Computed values

crystal & system & method & remark & result \\
\hline
amorphous In-Zn-O with In:Zn = 1:2 & O atom (bonded to 1 In and 3 Zn; 3.62 Å from the defect) at an O vacancy holding one H (charge -1; as H on metal; the missing O was bonded to 4 Zn; nearest metals Zn at 1.8 Å, Zn at 1.8 Å, Zn at 2.0 Å, Zn at 2.1 Å and Zn at 2.9 Å) & r²SCAN & not checked against measurements; a learned potential made the glass; it may ionize in a larger cell; metals trap two of the electrons, and in HSE06 such forms are almost never as stable as charge +1; without the cell's charged background, about 0.2 eV higher per unit of positive charge; with the core hole its sign may differ & initial-state O 1s core-level shift (CLS) from the mean O binding energy in the defect-free film -0.11 eV; ΔEB(O 1s, initial state) with respect to the same site in the defect-free cell 0.00 eV \\
(10-10)-oriented AlN functionalized with a single NH2 at every surface Al site and a single H at every surface N site & reaction N-H* + Ti(NMe2)4 → N-Ti(NMe2)3* + HNMe2 (first ligand exchange), 0.93 nm² cell & rev-vdW-DF2//r²SCAN+rVV10 & r2SCAN+rVV10 missed its lab check on barriers; other bonds change too & E_act (adsorbed reactants → TS) 0.60 eV; saddle-point energy relative to the reactant asymptote -0.16 eV; reverse barrier from an intermediate 0.28 eV \\
amorphous InGaZnO_x (In/Ga/Zn molar ratio 3/1/2) & In atom (bonded to 6 O; 2.79 Å from the defect) at interstitial H (charge -1; as a hydroxyl; nearest metals Ga at 2.3 Å, In at 2.6 Å, In at 2.8 Å, In at 2.8 Å and Ga at 3.0 Å) & LAK on r²SCAN geometries & such values missed their lab check, which had only other elements; a learned potential made the glass; it may ionize in a larger cell; metals trap two of the electrons, and in HSE06 such forms are almost never as stable as charge +1 & ¹¹⁵In NQCC (C_Q) -97 MHz \\
Ga dangling bond with three N back-bonds plus an added H atom near the interface between SiO2 and the polar faces of Al0.25Ga0.75N & 0.6 Å into the Al0.25Ga0.75N from interface 1, the metal face, (0001), of Al0.25Ga0.75N against SiO2 & r²SCAN & one site in one model; this method missed its lab check & d(Ga-H), q = 0 1.524 angstrom; harmonic wavenumber of the Ga-H stretching vibration for charge state 0 2156 1/cm; Ga-H stretching-mode wavenumber including anharmonicity, charge state 0 2114 1/cm; harmonic Ga–²H stretching frequency, charge state 0 1536 1/cm; anharmonic Ga-D stretching frequency, charge state 0 1514 1/cm \\
heavily doped InGaZnO4 (R3m) in which 1.4×10²¹ boron atoms per cm³ replace 11.1% of the gallium atoms & crystal with Ga and Zn in separate layers, periodic array of neutral dopants, at the undoped r2SCAN lattice, site symmetry m, no spin-orbit coupling & r²SCAN & not checked against measurements; another form is close in energy, and other methods may prefer it & CBM shift upon doping, with host-core alignment -0.028 eV; unfolded spectral weight of the conduction band minimum 92 %; B contribution to the conduction band minimum 0.9 % \\
rutile TiO2 & Cr_Ti defect, net spin 0 μB at charge +2 and 1 μB at charge +1 & HISS & a lower electronic state was found; depends on the cell's size; such values missed their lab check & reorganization energy in charge state +2, from the optimized geometry of charge state +1 1.38 eV; S (q = +2, from the q = +1 geometry) 34; effective phonon energy ħΩ in charge state +2, along the +2/+1 configuration coordinate 36 meV; reorganization energy in charge state +1, from the optimized geometry of charge state +2 1.26 eV; S (q = +1, from the q = +2 geometry) 51; effective phonon energy ħΩ in charge state +1, along the +2/+1 configuration coordinate 21 meV \\
SiHI2 on Ni-terminated δ-Ni2Si(100) (b < a < c setting) with 2.9 CH2CHCH2 nm⁻² preadsorbed & 1.05 nm² cell & rev-vdW-DF2 & the layer rearranges into a higher form than its reference, and a lower one may exist & d_min(I–Ni), adsorbate I to surface Ni 2.58 angstrom; d_min(Si–Ni), adsorbate Si to surface Ni 2.26 angstrom; shortest Si_ads–Si_surf distance 2.80 angstrom; longest iodine-silicon bond length in the adsorbate 2.81 angstrom; Si–H bond length in the adsorbate 1.48 angstrom \\
β-Si3N4(0001) (NH2: 6.0/nm², NH: 6.0/nm²) & reaction N-H* + SiH3Me → N-SiH2Me* + H2 (first ligand exchange), 1.50 nm² cell & r²SCAN+rVV10 & this method missed its lab check on barriers & E_act (adsorbed reactants → TS) 1.46 eV; saddle-point energy relative to the reactant asymptote 1.16 eV; activation barrier for the reverse reaction, starting from the adsorbed products 1.85 eV; overall activation energy (maximum energy increase from any state to any later state, including desorption) 1.46 eV \\
α-cristobalite SiO2(101) with single silanols (one OH per surface Si) at 4.9 per nm² & reaction O-Mn(iPr-amd)* + H2O + H2O → O-Mn(OH)* + HiPr-amd + H2O (co-reactant's ligand exchange; following O-H* + Mn(iPr-amd)2 → O-Mn(iPr-amd)* + HiPr-amd; the grafted Mn is bonded to one O and one OH of the surface; iPr-amd = N,N'-diisopropylacetamidinato), 1.63 nm² cell & transition-state theory on rev-vdW-DF2//r²SCAN+rVV10 & r2SCAN+rVV10 missed its lab check on barriers; a barrierless path may exist; a lower path may exist; the products lie above the transition state & log10 k (s⁻¹) for barrier crossing from the adsorbed state, 100 °C 8.1; log10 k (s⁻¹) for barrier crossing from the adsorbed state, 200 °C 8.9; log10 k (s⁻¹) for barrier crossing from the adsorbed state, 300 °C 9.3; log10 k (s⁻¹) for barrier crossing from the adsorbed state, 400 °C 9.7 \\
Sc diffusion in the Al bulk & - & RPBE & the same calculation in r2SCAN missed its lab check & Em of the Sc–vacancy complex on Al sites 0.87 eV \\
amorphous gallium zinc oxide (1:5 Ga:Zn) with one O replaced by Cl & at an O site originally bonded to Ga at 1.80 Å, Ga at 1.82 Å, Zn at 1.96 Å, Fermi level at the conduction band minimum, against ½Cl2 and ½O2 & r²SCAN & a learned potential made the glass; not checked against measurements; one site in one model; includes a lasting rearrangement of the glass & charged-state formation energy (q = +1) 1.27 eV \\
amorphous Ga-Zn-O with Ga:Zn = 1:1 & Ga atom (with a share of the trapped electrons; neighbours O at 1.88, 1.91 and 1.92 Å; nearest metal Ga at 2.54 Å; 1.66 Å from the defect) at an O vacancy (charge 0; the missing O was bonded to 2 Ga and 1 Zn; nearest metals Ga at 1.5 Å, Ga at 1.7 Å, Zn at 2.5 Å, Ga at 3.5 Å and Ga at 3.8 Å) & HSE06 ΔSCF on r²SCAN geometries & not checked against measurements; a learned potential made the glass & gallium 2p core-level binding energy minus its mean value in the film without defects 0.00 eV \\